Simulation summary

With HSE06@PBE, we obtain for a neutral As-on-Al antisite defect (next to 1 As and 3 P) in ordered AlP0.5As0.5 in R3m (periodic cell with 28 atoms) a calculated occupied-unoccupied gap of 0.922 eV.